We ran GGA-PBEsol on a F substitutional on O in alpha-gallium sesquioxide (charge state +1) and found that its F-Ga bond length (2 nearest Ga atoms) is 2.03 Å, its F–Ga bond-stretching stiffness for each of the 2 Ga atoms closest to F is 1.9 eV/Å², its 3rd to 4th shortest F–Ga interatomic distance is 2.29 Å and its k_stretch(F–Ga) for the 3rd–4th nearest Ga is -0.6 eV/Å². When a F substitutional on P in zinc-blende gallium monophosphide (F-43m, #216) (uncharged defect, fluorine relaxed away from the ideal site, effectively an interstitial with an adjacent vacancy) is calculated with r²SCAN, the interatomic distance from F to each of its 2 nearest Ga among the neighbours of F and of its original site is 2.01 Å, the F–Ga bond-stretching force constant k (2 closest Ga among the neighbours of F and of its original site) is 2.9 eV/Å², the distance r(F–Ga) to the 3rd–4th nearest Ga (counting atoms neighbouring F or its initial position) is 2.93 Å and the F–Ga stretching force constant for the 3rd to 4th nearest Ga among the neighbors of F and of its initial site is 0.1 eV/Å².